Task: estimate the DFT (PBEsol) result for Zn on the Al site in AlInO3 in R3c, #161 (substituted fraction x = 1/8).
Answer: a-axis lattice constant 5.175 Å, length of lattice vector c 13.47 Å, average distance from the impurity site to the 6 nearest atoms 2.068 Å and per-atom volume change ΔV/V0 1.962 %

Q: What does PW91 give for the (11-20) face of Br2CsK in R-3m, #166 (7.5 Å slab)?
A: The ionization potential is 5.28 eV.

Q: What does r2SCAN+SOC give for neutral antisite Si on the Ge sublattice in GeHf2SiV2 in P4mm, #99 (24 atoms/cell)?
A: The density of states within about 0.4 eV of the Fermi energy is 0.426 states/eV per atom.

Q: What does DFT (PBEsol) give for Na2CoAlO4 in C2/m?
A: The a-axis lattice constant is 10.65 Å, the unit cell dimension b is 2.881 Å and the length of lattice vector c is 4.968 Å.

Q: What does DFT-LDA give for a nanosheet of MoNbSe4 in Pmma, #51 (1L)?
A: The density of states within about 0.2 eV of the Fermi energy is 0.689 states/eV per atom.

Task: estimate the SevenNet-0 (machine-learned potential) result for the neutral H interstitial in FeNbS4 in P-6m2, #187 (24-atom host supercell, chemical potentials taken from the elemental phases) (remark: doubtful: it includes the strain energy of another functional's geometry).
Answer: defect formation enthalpy ΔHf 1.26 eV

Task: estimate the r2SCAN meta-GGA result for Y on the Zr site (site 1 of 2) in HfO8Zr3 in I-42m, #121 (substituted fraction x = 1/12).
Answer: a-axis lattice constant 5.108 Å, length of lattice vector c 10.45 Å, average distance from the impurity site to the 4 nearest atoms 2.249 Å and per-atom volume change ΔV/V0 1.016 %

Q: What does DFT (PBEsol) give for a neutral N monovacancy (next to 6 Zr) in CHf2N3Zr2 in R-3m, #166 (32-atom host supercell, chemical potentials taken from the elemental phases) (remark: doubtful)?
A: The defect formation enthalpy ΔHf is 3.56 eV.